DFT results

polar orthorhombic (Pca21) Hf0.5Zr0.5O2 with Si on 3.12% of the cation sites and uncompensated vacancies on 3.12% of the O sites, stress-free, one quasi-random Zr16Hf15SiO62 cell, uniform polarization reversal with oxygen crossing the cation planes, through Pbcm by PBEsol (remark: not checked against measurements) -> switching barrier 140.7 meV per formula unit, energy of the reversed state relative to the start, with the dopants left in place 28.9 meV per formula unit, spontaneous polarization (half the charge switched along c) 68.4 μC/cm²
gas-phase ligand exchange between TiH(CH₃)Cl₂ and SiH₄ to form TiH₂(CH₃)Cl and SiH₃Cl by transition-state theory with Eckart tunneling on r²SCAN-D4//ωB97X-D3(BJ) (remark: not checked against measurements) -> log10 of the rate constant in cm³ molecule⁻¹ s⁻¹ (100 °C, high-pressure limit) -28.5, log10 of the rate constant in cm³ molecule⁻¹ s⁻¹ (200 °C, high-pressure limit) -25.3, log10 of the rate constant in cm³ molecule⁻¹ s⁻¹ (300 °C, high-pressure limit) -23.2, log10 of the rate constant in cm³ molecule⁻¹ s⁻¹ (400 °C, high-pressure limit) -21.7
wet-chemical Ge-Si bond oxidation in SiGe (Ge(SiH₃)₂(OH)-SiH₃ cluster) by aqueous H₂O₂ containing HCl, microsolvated by 3 additional waters, 1 M etchant with its components preassociated, oxidation via a stepwise route by ωB97M-V/C-PCM//B3LYP-D4 (remark: this method missed its lab check) -> Gibbs energy of the product complex relative to the separated reactants (25 °C) -445.7 kJ/mol
gaseous MoO2Cl(thf), name: chlorodioxo(tetrahydrofuran)molybdenum by ωB97M-V//ωB97X-D3(BJ) (remark: not checked against measurements; a ground state's spin is unsure) -> adiabatic electron affinity (the anion is in loosely held pieces) 1.48 eV
amorphous Ga-Zn oxide (Ga:Zn = 5:1), Ga atom (with a share of the trapped electrons; neighbours O at 1.92, 1.93 and 1.99 Å; nearest metal Ga at 2.53 Å; 1.47 Å from the defect) at an O vacancy (charge 0; the missing O was bonded to 3 Ga; nearest metals Ga at 1.5 Å, Ga at 1.6 Å, Ga at 2.3 Å, Ga at 3.4 Å and Ga at 3.4 Å) by r2SCAN (remark: not checked against measurements; a learned potential made the glass; with the core hole its sign may differ) -> initial-state Ga 1s binding-energy shift (relative to its element's mean in the defect-free film) -0.02 eV, initial-state Ga 1s binding-energy shift (relative to the same atom without the defect) -0.04 eV
ordered Hf₀.₅Zr₀.₅O₂ in Pc, Si–Si complex (SiHf–SiHf), polar orthorhombic phase, Hf and Zr in alternate (001) planes, charge +1, spin 1/2, about C1 symmetry, nucleus: Si with 4 O at 1.64 to 1.67 Å, part of the defect, 2.88 Å from the atom with the most spin by PBEsol on HSE06 geometries (remark: a lower, rearranged state exists; the isotropic part lacks core polarization) -> isotropic ²⁹Si hyperfine coupling a 3.43 MHz, axial ²⁹Si hyperfine coupling b (A∥ = a + 2b) -0.37 MHz
F/Rh(100) with 3.5 F atoms nm⁻² adsorbed on the originally clean surface, reaction HF(g) → F(surface) + 1/2 H2(g), 1.15 nm² surface cell by RPBE//r²SCAN+rVV10 (remark: r2SCAN+rVV10 missed its lab check) -> mean reaction energy (from zero up to this coverage) 0.24 eV
V_O near the orthorhombic HfO₂(100)/amorphous SiO₂ interface, 3.0 Å into the orthorhombic HfO2 from interface 1, total charge 0, reaction: among the atoms of the O vacancy + H2, a step that breaks Hf-H and forms Hf-H and Hf-H by r²SCAN+rVV10 (remark: one path at one site in one model; not checked against measurements) -> energy of the final state relative to the neutral site alone and H2 in the gas -1.25 eV